Computed values

| formula | system | theory | remark | ionization energy [eV] |
|---|---|---|---|---|
| GeSe | sheet, biaxial strain ε_∥ = -1% | PBE+D3 | doubtful | 5.31 |
| InTe (indium telluride) | sheet, keeping the InSe lattice | LAK | - | 5.16 |
| In₂Ga₂SSe₃ | sheet, biaxial strain ε_∥ = +1.2% | HSE06@PBE | doubtful | 6.49 |
| Sn3SO6 | sheet, on the lattice of Pb3SO6 | LDA | - | 5.91 |